Calculated properties

Al1 Zr1 (Cmcm, no. 63), Zr–Al vacancy pair | RPBE + transition-state theory with r²SCAN vibrations (remark: the same calculation in r2SCAN missed its lab check on diffusion in compounds; a lower path may exist) | lg D of the migrating defect in the [100] direction (a axis), D in cm² s⁻¹, 300 °C -9.5
Al vacancy on Al-terminated D513 Ni2Al3(10-10), ideal cut, lowest-energy termination | RPBE + transition-state theory with r²SCAN vibrations (remark: the same calculation in r2SCAN missed its lab check on pure metals' adatoms) | base-10 logarithm of the defect diffusion coefficient (cm²/s) across [010] at 300 °C -16.3 | log10 of the surface mass-transport diffusivity δD (cm³/s) at 100 °C across [010], stoichiometric crystal -40.9 | log10 of the surface mass-transport diffusivity δD (cm³/s) at 300 °C across [010], stoichiometric crystal -29.4 | log10 of the surface mass-transport diffusivity δD (cm³/s) at 400 °C across [010], stoichiometric crystal -26.2